Computed values

| compound | space group | system | functional | remark | result |
|---|---|---|---|---|---|
| Ru | P63/mmc | free-standing 0.7 nm thick (10-10) film, 6 atomic layers, both faces Ru-terminated and cut 0.78 Å above the next layer, with 8.7 N atoms/nm² adsorbed in an ordered layer on the top face, 300 K, current along [1-210], by projection on atomic spheres | DFT (r2SCAN) | magnetic here, unlike the bulk, perhaps spuriously; functionals differ widely on its moments | relative contribution of atomic layer 6 from the top to the ballistic conductance 18.5 % |
| CoSi | P2_13 | freestanding (111) thin film (t = 1.27 nm), 20 atomic layers, unlike faces with the top one Co-terminated and cut 0.71 Å above the next Si layer, 300 K, current along [10-1], by projection on atomic spheres | DFT (r2SCAN) | magnetic here, unlike the bulk, perhaps spuriously; functionals differ widely on its moments | relative contribution of atomic layer 13 from the top (cobalt) to the ballistic conductance 4.0 %; relative contribution of atomic layer 14 from the top (silicon) to the ballistic conductance 1.0 %; relative contribution of atomic layer 15 from the top (cobalt) to the ballistic conductance 13.9 %; relative contribution of atomic layer 16 from the top (silicon) to the ballistic conductance 0.8 %; relative contribution of atomic layer 17 from the top (cobalt) to the ballistic conductance 3.6 %; relative contribution of atomic layer 18 from the top (silicon) to the ballistic conductance 2.1 % |